Calculated properties

Task: estimate the r²SCAN result for KY3F10-type Yb3KF10 (at 300 K).
Answer: median free path (heat carriers) 28 nm, median speed (heat carriers) 2.4 km/s and median lifetime (heat carriers) 9.7 ps

Q: What does r²SCAN give for Cr3Ge (Pm-3n) (at 600 K)?
A: The median free path (heat carriers) is 11 nm, the median speed (heat carriers) is 2.8 km/s and the median lifetime (heat carriers) is 4.1 ps.